First-principles data

compound; space group; case; functional; remark; result
ordered Hf0.5Zr0.5O2; Cmmm, #65; Y substitutional on Zr; r2SCAN with HSE06 band edges + a polaron self-interaction correction; "such peaks were too low in GaN; this method missed its lab check on levels"; luminescence peak if a centre of charge 0 captures an electron radiatively 3.60 eV
Al7BN8; Cm, #8; H substitutional on N, ordered alloy structure, 2a position with a local environment of 1 B and 3 Al, site–neighbour distances averaging 1.83 Å; r2SCAN with HSE06 band edges; such peaks were too low in GaN; luminescence peak if a centre of charge +1 captures an electron radiatively 1.52 eV
rhombohedral YOF; R-3m, #166; B substitutional on O; r2SCAN with HSE06 band edges; such peaks were too low in GaN; photoluminescence peak energy for radiative recombination of a valence-band hole with the defect in charge state +1 2.75 eV
3C-SiC; F-43m, #216; La substitutional on Si; r2SCAN with HSE06 band edges; "such peaks were too low in GaN; this method missed its lab check on levels"; photoluminescence peak energy for radiative recombination of a valence-band hole with the defect in charge state -1 1.09 eV
ferroelectric LiNbO3; R3c, #161; C substitutional on O; r2SCAN with HSE06 band edges; such peaks were too low in GaN; photoluminescence peak energy for radiative recombination of a valence-band hole with the defect in charge state -2 2.11 eV
ordered Sc0.125Al0.875N; Cm, #8; Fe interstitial defect, atomically ordered alloy; r2SCAN with HSE06 band edges; "a lower state may be missing; such peaks were too low in GaN"; photoluminescence peak energy for radiative recombination of a valence-band hole with the defect in charge state 0 2.99 eV
h-BN; P63/mmc; Ce on B's site; r2SCAN+rVV10 with HSE06 band edges; "such peaks were too low in GaN; not checked against measurements"; luminescence peak if a centre of charge +1 captures an electron radiatively 2.43 eV
anatase TiO2; I41/amd; Ge on Ti's site; r2SCAN with HSE06 band edges + a polaron self-interaction correction; "a charge may not be stable; such peaks were too low in GaN"; luminescence peak if a centre of charge +1 captures an electron radiatively 2.08 eV
sinoite (Si2ON2); -; H substitutional on N; r2SCAN with HSE06 band edges; such peaks were too low in GaN; luminescence peak if a centre of charge +2 captures an electron radiatively 2.60 eV
PbZrO3; Pbam; Mg on Pb's site, on the 4g site with 4 O neighbours at a mean 2.50 Å; r2SCAN with HSE06 band edges; "may be too deep; such peaks were too low in GaN"; photoluminescence peak energy for radiative recombination of a valence-band hole with the defect in charge state -2 2.49 eV
tetragonal BaTiO3; P4mm, #99; Ru interstitial defect; r2SCAN with HSE06 band edges; "the perfect host is probably unstable at 0 K; a lower state may be missing; a charge may not be stable; such peaks were too low in GaN"; photoluminescence peak energy for radiative recombination of a valence-band hole with the defect in charge state +2 1.03 eV
monoclinic As2Se3; P21/c; Sn on As's site, on the 4e site with 3 Se neighbours at a mean 2.42 Å; r2SCAN+rVV10 with HSE06 band edges; "a charge may not be stable; such peaks were too low in GaN; this method missed its lab check on levels"; luminescence peak if a centre of charge 0 captures an electron radiatively 0.79 eV
α-Si3N4; P31c; interstitial P; r2SCAN with HSE06 band edges; "a lower state may be missing; such peaks were too low in GaN"; photoluminescence peak energy for radiative recombination of a valence-band hole with the defect in charge state -1 2.37 eV
2H-MoSe2; -; C substitutional on Se; r2SCAN+rVV10 with HSE06 band edges; such peaks were too low in GaN; photoluminescence peak energy for radiative recombination of a valence-band hole with the defect in charge state -1 0.77 eV
ZnInGaO4; R3m, #160; Au interstitial defect; r2SCAN with HSE06 band edges; "a lower state may be missing; the guest may have taken a host atom's site; an unsure finite-size correction; such peaks were too low in GaN"; luminescence peak if a centre of charge +3 captures an electron radiatively 0.65 eV
GeSi3; P-4m2; Rh on Ge's site, an ordered alloy; r2SCAN with HSE06 band edges; "such peaks were too low in GaN; this method missed its lab check on levels"; photoluminescence peak energy for radiative recombination of a valence-band hole with the defect in charge state 0 0.38 eV
ZnTe; -; Sn substitutional on Te; r2SCAN+rVV10 with HSE06 band edges; such peaks were too low in GaN; luminescence peak if a centre of charge 0 captures an electron radiatively 1.12 eV
molybdenite (MoS2); P63/mmc, #194; Ir substitutional on Mo; r2SCAN+rVV10 with HSE06 band edges; such peaks were too low in GaN; photoluminescence peak energy for radiative recombination of a valence-band hole with the defect in charge state -1 0.67 eV
ferroelectric orthorhombic HfO2; -; Pb substitutional on Hf; r2SCAN with HSE06 band edges; such peaks were too low in GaN; photoluminescence peak energy for radiative recombination of a valence-band hole with the defect in charge state -1 2.09 eV
alpha-quartz GeO2; P3121; Cr on Ge's site; r2SCAN with HSE06 band edges; "such peaks were too low in GaN; this method missed its lab check on levels"; luminescence peak if a centre of charge +1 captures an electron radiatively 1.86 eV
B4C; Cm, #8; Ni interstitial defect; r2SCAN with HSE06 band edges; "a lower state may be missing; such peaks were too low in GaN"; luminescence peak if a centre of charge +1 captures an electron radiatively 2.52 eV
zircon-type HfSiO4; -; Zn interstitial defect; r2SCAN with HSE06 band edges; "a lower state may be missing; such peaks were too low in GaN"; photoluminescence peak energy for radiative recombination of a valence-band hole with the defect in charge state 0 2.68 eV
zinc blende Ge0.5Si0.5; -; Gd substitutional on Si; r2SCAN with HSE06 band edges; "not converged with the cell's size; a charge may not be stable; such peaks were too low in GaN; this method missed its lab check on levels"; luminescence peak if a centre of charge 0 captures an electron radiatively 0.35 eV
corundum-type Ga2O3; -; Fe substitutional on Ga; r2SCAN with HSE06 band edges; "a charge may not be stable; such peaks were too low in GaN; this method missed its lab check on levels"; luminescence peak if a centre of charge +1 captures an electron radiatively 1.97 eV
2H-WSe2; -; Ru substitutional on W; r2SCAN+rVV10 with HSE06 band edges; such peaks were too low in GaN; luminescence peak if a centre of charge +1 captures an electron radiatively 0.76 eV
ordered Ga0.125Al0.875N; Cm, #8; Ni substitutional on Ga, atomically ordered alloy; r2SCAN with HSE06 band edges; "such peaks were too low in GaN; this method missed its lab check on levels"; luminescence peak if a centre of charge 0 captures an electron radiatively 2.05 eV
polar orthorhombic ZrO2; -; Ba substitutional on Zr; r2SCAN with HSE06 band edges + a polaron self-interaction correction; such peaks were too low in GaN; luminescence peak if a centre of charge -1 captures an electron radiatively 2.80 eV
AlSb; -; H substitutional on Sb; r2SCAN+rVV10 with HSE06 band edges; "a charge may not be stable; such peaks were too low in GaN"; photoluminescence peak energy for radiative recombination of a valence-band hole with the defect in charge state -1 0.46 eV
alpha-GeSe; -; Hf substitutional on Ge; r2SCAN+rVV10 with HSE06 band edges; such peaks were too low in GaN; photoluminescence peak energy for radiative recombination of a valence-band hole with the defect in charge state +1 0.60 eV
Si2CN4; Aea2; As on C's site; r2SCAN with HSE06 band edges + a polaron self-interaction correction; "such peaks were too low in GaN; this method missed its lab check on levels"; luminescence peak if a centre of charge 0 captures an electron radiatively 2.53 eV
Si; -; substitutional K dopant; r2SCAN with HSE06 band edges; such peaks were too low in GaN; luminescence peak if a centre of charge +1 captures an electron radiatively 0.45 eV
hexagonal La2O3; -; Au interstitial defect; r2SCAN with HSE06 band edges; "a lower state may be missing; such peaks were too low in GaN"; luminescence peak if a centre of charge +3 captures an electron radiatively 2.25 eV